Computed values

1. monoclinic C₁₃H₈Br₃CuN₂O (#7): r²SCAN+rVV10 electrons per atom (filled shells, C 2p) 2.6, band centre from the valence band top (filled shells, C 2p) -6.14 eV, electrons per atom (filled shells, O 2p) 3.9, band centre from the valence band top (filled shells, O 2p) -6.91 eV, electrons per atom (filled shells, Br 4p) 5.2, band centre from the valence band top (filled shells, Br 4p) -3.64 eV